First-principles data

* orthorhombic GeSiW (Fdd2, orthorhombic): PET-OMat-S (machine-learned potential) formation energy per atom 0.02 eV/atom